Computed values

InAg$_2$Au$_3$ in Pmmn, neutral Ag vacancy (V$_{\mathrm{Ag}}$), 24-site supercell, all Δμ = 0 relative to the elemental phases
functional: DFT-r2SCAN
formation energy: 0.45 eV

Co$_5$Ge in Cmmm, neutral Co vacancy (V$_{\mathrm{Co}}$) (site 3 of 3), Co-rich limit, 36-atom supercell
functional: PET-OMat-S (machine-learned potential)
formation energy: 1.58 eV

Zr7Te in Fm-3m, neutral Te vacancy, 32-atom cell, Zr-rich
functional: DFT-r2SCAN
formation energy: 3.35 eV

BaAu2GeSn in P4/nmm, neutral Ba interstitial, 30-atom cell, from the pure elements
functional: DFT-HSE06
remark: doubtful: it includes the strain energy of another functional's geometry
formation energy: 2.28 eV

Ag$_2$Pd$_7$Ca$_3$ in C2/m, neutral Pd vacancy (V$_{\mathrm{Pd}}$) (6-fold site), 36-site supercell, all Δμ = 0 relative to the elemental phases
functional: DFT-r2SCAN
formation energy: 1.66 eV

MgLi$_2$I$_4$ in Cmmm, neutral I vacancy (V$_{\mathrm{I}}$) (5-fold site), 42-site supercell, all Δμ = 0 relative to the elemental phases
functional: DFT-PBEsol
formation energy: 3.53 eV

Cs2PtH4 in P42/mnm, neutral H vacancy (site 2 of 2), 28-atom cell, from the pure elements
functional: DFT-HSE06
remark: doubtful: it includes the strain energy of another functional's geometry
formation energy: 1.49 eV

Zn$_3$Mg$_4$ in R$\bar{3}$, neutral Mg vacancy (V$_{\mathrm{Mg}}$) (next to 2 Mg and 6 Zn), Zn-rich limit, 28-atom supercell
functional: DFT-PBEsol
formation energy: 0.15 eV

Al$_2$Ti$_6$N in P$\bar{3}$m1, neutral Ti antisite on the Al site (Ti$_{\mathrm{Al}}$), 27-site supercell, all Δμ = 0 relative to the elemental phases
functional: DFT-HSE06
remark: doubtful: it includes the strain energy of another functional's geometry
formation energy: 1.25 eV

BiAg$_{14}$Au in Amm2, neutral Ag vacancy (V$_{\mathrm{Ag}}$) (site 5 of 7), 32-site supercell, all Δμ = 0 relative to the elemental phases
functional: DFT-PBEsol
formation energy: 1.05 eV

PdPt$_2$Fe$_8$Mn in Pm, neutral Fe vacancy (V$_{\mathrm{Fe}}$) (site 1 of 5), 24-site supercell, all Δμ = 0 relative to the elemental phases
functional: MACE-MPA-0 (machine-learned potential)
remark: not the ground state
formation energy: 1.38 eV

Ga$_7$Ag$_2$Sr$_3$ in C2/m, neutral Ga vacancy (V$_{\mathrm{Ga}}$) (7-fold site), 36-site supercell, all Δμ = 0 relative to the elemental phases
functional: DFT-r2SCAN
formation energy: 1.06 eV